Simulation summary

a Si dangling bond (backed by three Si) near the interface of Al2O3 on Si(001), 0.5 Å into the Si from interface 2, the lower (001) face of Si against Al2O3, total charge 0, reaction: Si• + H2O → Si-OH + H by HISS (remark: one path at one site in one model; the released atom ends up bonded, not free; an end point may not be fully relaxed; not checked against measurements) → E<sub>TS</sub> relative to neutral DB + H<sub>2</sub>O(g) 1.04 eV
threefold-coordinated Ga atom with one dangling bond and three N neighbours, near the interface between Si<sub>3</sub>N<sub>4</sub> and the polar faces of GaN, 0.6 Å into the GaN from interface 1, the Ga face, (0001), of GaN against Si3N4, total charge 0, reaction: Ga• + H2O → Ga-OH + H by HSE (remark: one path at one site in one model; the bonds that change differ from those named; the released atom ends up bonded, not free; not checked against measurements) → E<sub>TS</sub> relative to neutral DB + H<sub>2</sub>O(g) 0.92 eV
a Si dangling bond (backed by two Si and one O) near the interface of SiO2 on Si(001) (model 3), 0.7 Å into the Si from interface 2, total charge 0, reaction: Si• + H2O → Si-OH + H by LC-ωPBE (remark: one path at one site in one model; the released atom ends up bonded, not free; an end point may not be fully relaxed; more than one step, with one saddle converged; not checked against measurements) → E<sub>TS</sub> relative to neutral DB + H<sub>2</sub>O(g) 1.16 eV
silicon dangling bond with three oxygen back bonds near the interface between SiO<sub>2</sub> and the polar surfaces of 4H-SiC, 4.6 Å into the amorphous SiO2 from interface 1, the Si face, (0001), of 4H-SiC against SiO2, total charge 0, reaction: Si• + H2O → Si-OH + H by HSE (remark: one path at one site in one model; a higher saddle may be missing; not checked against measurements) → E<sub>TS</sub> relative to neutral DB + H<sub>2</sub>O(g) 0.59 eV
Ge3≡Ge• dangling bond near the SiO<sub>2</sub>/Ge(001) interface, 0.7 Å into the Ge from interface 1, total charge 0, reaction: Ge• + H2O → Ge-OH + H by r²SCAN (remark: one path at one site in one model; a route with other bond changes is lower; the released atom ends up bonded, not free; an end point may not be fully relaxed; more than one step, with one saddle converged; not checked against measurements) → E<sub>TS</sub> relative to neutral DB + H<sub>2</sub>O(g) 1.70 eV
Ga dangling bond with two As and one O back-bond near the Al<sub>2</sub>O<sub>3</sub>/Ga-terminated GaAs(001) interface, 0.5 Å into the GaAs from interface 2, the lower cation-terminated (001) face of GaAs against Al2O3, total charge 0, reaction: Ga• + H2O → Ga-OH + H by r2SCAN+rVV10 (remark: one path at one site in one model; the released atom ends up bonded, not free; not checked against measurements) → E<sub>TS</sub> relative to neutral DB + H<sub>2</sub>O(g) 0.18 eV
threefold-coordinated Si atom bonded to two N and one O, close to the Si<sub>4</sub>O<sub>5</sub>N<sub>2</sub>/Si(001) interface, 1.9 Å into the amorphous Si4O5N2 from interface 1, total charge 0, reaction: Si• + H2O → Si-OH + H by LC-ωPBE (remark: one path at one site in one model; an end point may not be fully relaxed; more than one step, with one saddle converged; not checked against measurements) → E<sub>TS</sub> relative to neutral DB + H<sub>2</sub>O(g) 0.61 eV
Ge3≡Ge• dangling bond near the Al<sub>2</sub>O<sub>3</sub>/Ge(001) interface, 0.6 Å into the Ge from interface 2, the lower (001) face of Ge against Al2O3, total charge 0, reaction: Ge• + H2O → Ge-OH + H by r²SCAN (remark: one path at one site in one model; the bonds that change differ from those named; the released atom ends up bonded, not free; not checked against measurements) → E<sub>TS</sub> relative to neutral DB + H<sub>2</sub>O(g) -0.48 eV
a Si dangling bond (backed by three Si) near the interface of HfO2 on Si(001), 0.7 Å into the Si from interface 2, the lower (001) face of Si against HfO2, total charge 0, reaction: Si• + H2O → Si-OH + H by LC-ωPBE (remark: one path at one site in one model; the released atom ends up bonded, not free; an end point may not be fully relaxed; more than one step, with one saddle converged; not checked against measurements) → E<sub>TS</sub> relative to neutral DB + H<sub>2</sub>O(g) -0.26 eV
Si_2O≡Si dangling bond near the interface in Si(001)/SiO<sub>2</sub>/HfO<sub>2</sub>, 0.5 Å into the Si from interface 4, the lower (001) face of Si against SiO2, total charge 0, reaction: Si• + H2O → Si-OH + H by LC-ωPBE (remark: one path at one site in one model; the released atom ends up bonded, not free; not checked against measurements) → E<sub>TS</sub> relative to neutral DB + H<sub>2</sub>O(g) 0.44 eV, E<sub>FS</sub> − E(DB⁰) − E(H<sub>2</sub>O, gas) -1.41 eV
Ga dangling bond back-bonded to three N atoms near the Al<sub>2</sub>O<sub>3</sub>/Al<sub>0.25</sub>Ga<sub>0.75</sub>N(0001) interface, 0.9 Å into the Al0.25Ga0.75N from interface 1, the Ga face, (0001), of Al0.25Ga0.75N against Al2O3, total charge 0, reaction: Ga• + H2O → Ga-OH + H by r2SCAN+rVV10 (remark: one path at one site in one model; the released atom ends up bonded, not free; not checked against measurements) → E<sub>TS</sub> relative to neutral DB + H<sub>2</sub>O(g) 1.09 eV, E<sub>FS</sub> − E(DB⁰) − E(H<sub>2</sub>O, gas) 0.59 eV
a Si dangling bond (backed by two N and one O) near the interface of Si2N2O on Si(001), 3.4 Å into the amorphous Si2N2O from interface 2, total charge 0, reaction: Si• + H2O → Si-OH + H by r2SCAN+rVV10 (remark: one path at one site in one model; the bonds that change differ from those named; the released atom ends up bonded, not free; not checked against measurements) → E<sub>TS</sub> relative to neutral DB + H<sub>2</sub>O(g) 0.97 eV, E<sub>FS</sub> − E(DB⁰) − E(H<sub>2</sub>O, gas) -0.81 eV
Ge-centred dangling bond with O₂Ge back-bonds near the interface of GeO<sub>2</sub> on Ge(001), model #2, 1.1 Å into the amorphous GeO2 from interface 1, total charge 0, reaction: Ge• + H2O → Ge-OH + H by LC-ωPBE (remark: one path at one site in one model; the released atom ends up bonded, not free; an end point may not be fully relaxed; may include a change elsewhere in the stack; more than one step, with one saddle converged; not checked against measurements) → E<sub>TS</sub> relative to neutral DB + H<sub>2</sub>O(g) 1.33 eV
threefold-coordinated Ga atom with one dangling bond and three N neighbours, near the interface between Si<sub>3</sub>N<sub>4</sub> and the polar faces of Al<sub>0.25</sub>Ga<sub>0.75</sub>N, 0.6 Å into the Al0.25Ga0.75N from interface 1, the metal face, (0001), of Al0.25Ga0.75N against Si3N4, total charge 0, reaction: Ga• + H2O → Ga-OH + H by r2SCAN+rVV10 (remark: one path at one site in one model; the bonds that change differ from those named; a higher saddle may be missing; not checked against measurements) → E<sub>TS</sub> relative to neutral DB + H<sub>2</sub>O(g) 0.33 eV